First-principles data

Mg2SbSe2 (P63/mmc), at the lattice parameters of Mg2SbTe2 | DFT (LDA) (remark: doubtful) | density of states within about 0.2 eV of the Fermi energy 1.185 states/eV per atom